DFT results

[DFT-HSE06] (112̄0)-oriented FeCo₃Ni₂ surface (P3m1), film 4.9 angstroms in thickness (remark: doubtful): electron work function = 4.13 eV
[DFT-HSE06] (110)-oriented WMn₂Si surface (Fm3̄m), film 8.1 angstroms in thickness (remark: doubtful): electron work function = 4.65 eV
[DFT-HSE06] (112̄0)-oriented UHg₂ surface (P6/mmm), film 10.1 angstroms in thickness: electron work function = 4.12 eV
[MS-PBEl] TaCoNi2 (I-4m2), (100) surface, 7.2 Å film: electron work function = 4.41 eV
[HISS] NbWS₂Te₂, two-dimensional crystal (remark: doubtful): electron work function = 5.29 eV
[DFT-PBEsol] HfZrZn4, (100) film, about 8 Å thick ({11-20} on the underlying hexagonal axes), with Hg for the outermost Zn: electron work function = 4.92 eV
[DFT-PBEsol] Cu3Al5 (C2/m), (100) surface, 13.9 Å film: electron work function = 4.49 eV
[DFT-PBEsol] ordered Ta₂Ge₀.₅Si₀.₅, film, in (101) orientation,, with a thickness of about 8 Å: electron work function = 4.14 eV
[DFT-HSE06] (101̄0)-oriented CoAl₆Ge₂ surface (P6̄2m), film 17.2 angstroms in thickness: electron work function = 3.92 eV
[vdW-DF3-opt2] Rh₂B, film, in (001) orientation,, around 8 angstroms thick, outermost rhodium swapped out for gold: electron work function = 5.36 eV
[OFR2] Zr4NiGa (I422), (100) surface, 13.3 Å film: electron work function = 3.08 eV
[DFT-HSE06] Sc₂ZrGa₂, film, in (101) orientation,, thickness ≈ 12 Å, indices referred to the ordered cell: electron work function = 3.47 eV
[DFT (LDA)] SrMgZn2Ge2 (P-3m1), (11-20) surface, 8.6 Å film: electron work function = 3.19 eV
[N12] (110)-oriented Sc₂IrPt surface (P4/mmm), film 6.8 angstroms in thickness: electron work function = 3.64 eV
[DFT-r2SCAN] (101)-oriented Nb₄Sn₃ surface (I4/mmm), film 3.5 angstroms in thickness: electron work function = 3.73 eV
[DFT-r2SCAN] Mg3IrGa3Ge2 (P-62m), (10-10) surface, 17.7 Å film: electron work function = 3.98 eV
[DFT (LDA)] (110)-oriented BaZnIn₄ surface (Cmcm), film 9.0 angstroms in thickness: electron work function = 2.95 eV
[DFT-r2SCAN] (112̄0)-oriented HfSnS₂ surface (R3̄m), film 13.9 angstroms in thickness: electron work function = 4.26 eV
[vdW-DF2] (101̄0)-oriented Ca₄Pt₃Ag surface (R3̄m), film 7.1 angstroms in thickness: electron work function = 3.49 eV
[HISS] (010)-oriented Y₃GaSi₃ surface (Imm2), film 10.4 angstroms in thickness: electron work function = 3.88 eV
[DFT-HSE06] (100)-oriented YRu₂Ge₂ surface (I4/mmm), film 8.4 angstroms in thickness: electron work function = 4.42 eV
[DFT-HSE06] NbPd8 (I4/mmm), (100) surface, 4.1 Å film: electron work function = 4.39 eV
[DFT-PBEsol] Y5Au4Al (P4/mmm), (101) surface, 3.5 Å film: electron work function = 3.29 eV
[DFT-PBEsol] TiFe2Co5 (I4/mmm), (100) surface, 7.7 Å film (remark: doubtful): electron work function = 4.77 eV
[DFT-r2SCAN] Sc3Ag2Ga4 (C2/m), (010) surface, 8.8 Å film: electron work function = 4.19 eV
[DFT-r2SCAN] PdRuF6 (R-3), (10-10) surface, 4.3 Å film: electron work function = 7.41 eV
[BLYP] (110)-oriented Mg₄Rh₅Ge surface (P4/mmm), film 8.6 angstroms in thickness: electron work function = 3.71 eV
[r²SCAN+SOC] (010)-oriented CaLaIrCu surface (Amm2), film 10.1 angstroms in thickness: electron work function = 3.24 eV
[N12] (110)-oriented Co₃PtNi₂ surface (C2/m), film 9.7 angstroms in thickness: electron work function = 4.29 eV
[BEEF-vdW] Hf2CuGa2 (P4/mbm), (100) surface, 12.7 Å film: electron work function = 4.21 eV
[DFT-r2SCAN] Ir3InAl2 (P4/mmm), (110) surface, 4.2 Å film: electron work function = 4.90 eV
[r²SCAN+SOC] (001)-oriented LaRhIn₂ surface (Cmcm), film 4.0 angstroms in thickness: electron work function = 3.76 eV